Calculated properties

Formula & Space group & System & Theory & γ$_{surf}$ [J m-2] \\
\hline
Mn$_3$Si$_4$ & I4/mmm & (107) surface & r2SCAN meta-GGA & 1.47 \\